Ag6Au2Sb, (010) slab, with a thickness of about 13 Å, orientation given in the ordered crystal's own axes
functional: mBEEF
vacuum work function: 4.13 eV

AsNbO4 [P-1, triclinic], Si substituting for As, 1/6 substitution
functional: r2SCAN+rVV10
lattice parameter along the a axis: 5.124 Å
b lattice parameter: 5.123 Å
length of lattice vector c: 6.633 Å
average nearest-neighbor distance at the 3-coordinate dopant site: 1.643 Å
relative change in mean atomic volume: -1.718 %